1. GaAlPSb (Pmm2), +1% biaxial strain in the (010) plane: PBEsol strain energy per atom 1.946 meV per atom, mean in-plane stress σ_∥ (positive = tensile) 1.333 GPa
2. Al₈P₄As₃Sb (P3m1, no. 156), uniaxially strained by -2.25% along [112̄0], zero transverse strain: r²SCAN+SOC strain energy per atom 5.302 meV per atom, applied uniaxial stress (σ > 0 for tension) -3.426 GPa
3. Mg₂SnGeN₄ (Pmn2₁, no. 31), -1.5% strain applied along the [100] axis: LDA strain energy per atom 2.279 meV per atom, applied uniaxial stress (σ > 0 for tension) -4.010 GPa
4. Ruddlesden-Popper Sr₂TiO₄ (I4/mmm, no. 139), +1.5% shear, axes [001] and [110]: vdW-DF-C09 strain energy per atom 0.683 meV per atom, shear stress τ 1.091 GPa